Computed values

Compound	Functional	Remark	Result
film of TiNb$_{3}$O$_{6}$(10$\bar{1}$1) on InGaSb$_{2}$(100) [zincblende (110)]	r2SCAN+rVV10 with HSE06 band edges	-	valence offset (film less substrate) -0.55 eV; conduction offset (film less substrate) 0.68 eV
monolayer ZrS$_{2}$ stacked on monolayer MoTe$_{2}$	HSE06 with r2SCAN's spin-orbit shift	unreliable, as it has next to no gap	computed lower sheet's gap 1.367 eV; computed upper sheet's gap 1.981 eV